At the DFT (r2SCAN) level, OsTa3 [No. 129] shows a heat of formation of -0.30 eV/atom.
According to DFT (r2SCAN), the (001) surface of Li3Ta8Ir8Al3Sn5 [Pmm2] (remark: may be polar) has a surface energy σ of 2.44 J m-2.
According to DFT (r2SCAN), ThSi3N [No. 164] has an average volume per atom of 20.1 Å³/atom.
At the DFT (r2SCAN) level, the Ba3SiO5 (100) surface [No. 140] shows a surface energy σ of 0.78 J m-2.
According to r2SCAN+rVV10, the Bi2O2SeCl (001) surface [No. 129] has an electron work function of 4.74 eV.
According to r2SCAN+rVV10, Ag3KGe4Si3S12 [No. 218] has a mass per unit volume of 3.66 g/cm^3, an E_hull (compound itself excluded from the hull) of -4 meV atom⁻¹ and a cohesive energy Ec of 3.97 eV/atom.
According to DFT (r2SCAN), Be2Si2C3 [No. 115] has a heat of formation of -0.26 eV/atom.
According to rev-vdW-DF2, C2F4 [P21/c] has a heat of formation of -1.20 eV/atom.
At the DFT (r2SCAN) level, AlRuLiSi [No. 216] shows a mass per unit volume of 5.32 g/cm^3, a cohesive energy Ec of 4.47 eV/atom and a D(EF) of 0.607 per eV per atom.
At the DFT (r2SCAN) level, Al2NbTi [No. 65] shows a heat of formation of -0.41 eV/atom.
At the r2SCAN+rVV10 level, GaSiS [No. 166] shows an energy barrier for interlayer sliding of 1.70 meV/Å² and a sliding barrier ΔE_slide (larger value if there are two inequivalent gaps) of 1.70 meV/Å².
At the DFT (r2SCAN) level, Hf3MgC2N2 [No. 166] shows a net magnetization of 0.00 Bohr magnetons per atom.